Crystal & Symmetry & Case & Theory & Remark & Result & experiment \\
\hline
MgLaNi2Ga2 & P-3m1 & - & r²SCAN & - & mean atomic volume 18 Å³ per atom & - \\
Fr2Ga2P2O & C2/m & - & r²SCAN & - & mean atomic volume 26 Å³ per atom & - \\
FrScSe2 & R-3m & - & r2SCAN+D3(BJ)-ATM & - & hole effective mass m_h* harmonically averaged over directions 0.430 m0 & - \\
K2AgSb & Cmcm & - & HSE & - & calculated direct gap E_g,dir 1.960 eV & - \\
Zr2Mo3Ir & R-3m & - & SevenNet-l3i5 (machine-learned potential) & - & E_form -0.4 eV/atom & - \\
Rb2HgSiSe4 & I-42m & at the lattice parameters of K2HgSiSe4 & PET-OMat-S (machine-learned potential) & - & lowest Γ-point phonon frequency excluding acoustic modes (imaginary reported as negative) 36.19 cm⁻¹ & - \\
Ga5NAs4 & Imm2 & - & r²SCAN & - & E_form -0.4 eV/atom & - \\
La2NiGa3 & Pmm2 & - & HSE & - & mean atomic volume 23 Å³ per atom & - \\
K2NiF4-type Ba2RuO4 & I4/mmm & - & HSE & - & lowest Γ-point phonon frequency excluding acoustic modes (imaginary reported as negative) 95.64 cm⁻¹ & - \\
Mn2CoAl & F-43m & uniaxial strain ε = -1% along [001] & r²SCAN & - & mean atomic volume 13 Å³ per atom & - \\
ZrTiC2 & Pmmn & - & GGA-PBEsol & - & mean atomic volume 11 Å³ per atom & - \\
altaite (PbTe) & - & uniaxial strain ε = +1.2% along [111] & HSE & - & calculated VBM–CBM gap 1.1 eV & unstrained PbTe (Fm-3m): band gap = 0.3 eV (298 K) \\
Zr3S2Se4 & P-3m1 & - & r2SCAN+D3(BJ) & - & calculated direct gap E_g,dir 1.001 eV & - \\
MgCdS2 & R3m & - & PET-OMAD-S (machine-learned potential) & - & κ_l,avg (300 K) 10.85 W m⁻¹ K⁻¹; κ_L perpendicular to c at 300 K 12.17 W m⁻¹ K⁻¹; c-axis κ_lat at 300 K 8.220 W m⁻¹ K⁻¹; lattice thermal conductivity (κ_xx + κ_yy + κ_zz)/3 at 300 K with one isotope per element 11.21 W m⁻¹ K⁻¹ & - \\
BeZn4S4Te & R3m & - & HISS & - & calculated direct gap E_g,dir 1.593 eV & - \\
MgHgZn2Se4 & P-4m2 & (001)-plane biaxial strain: -1.5% & PET-OMat-S (machine-learned potential) & without LO-TO splitting & highest optical phonon frequency at Γ 313 cm⁻¹ & - \\
CsClF2 & R-3m & - & PET-MAD-S 1.6 (machine-learned potential) & - & mean atomic volume 30 Å³ per atom & - \\
GeCu3 & P6_3/mmc & - & DFT-LDA & - & E_form 0.0 eV/atom & - \\
ZrSi2 & P6_422 & - & r²SCAN & - & calculated VBM–CBM gap 0.0 eV & ZrSi2 (phase not stated): band gap = 0 eV (metallic, no gap) \\
La2CuZn & R3m & - & r2SCAN+D3(BJ) & - & calculated VBM–CBM gap 0.0 eV & - \\
Nb4VCrMn6 & I4/mmm & - & GGA-PBEsol & - & mean density of states in a window of roughly ±0.4 eV centred on E_F 0.900 states/eV per atom; Voigt–Reuss–Hill shear modulus 92.00 GPa; modulus of elasticity (Hill average) 245.6 GPa; max. Γ phonon freq. (computed cell) 313.3 cm⁻¹; ΔH_mix relative to Nb2VMn3 (P4/mmm) and Nb2CrMn3 (P4/mmm) -1.679 meV atom⁻¹; isotropic Poisson ratio (VRH) 0.335 & - \\
Ta2Mo & Fmmm & - & GGA-PBEsol & without LO-TO splitting & highest optical phonon frequency at Γ 201 cm⁻¹ & - \\
Ba2PbSrO4 & P4/mmm & - & HSE & - & hole effective mass m_h* harmonically averaged over directions 0.212 m0 & - \\
Zr2Cu2Si2AsP & P4mm & - & PET-OMat-S (machine-learned potential) & - & bulk modulus B 130 GPa & - \\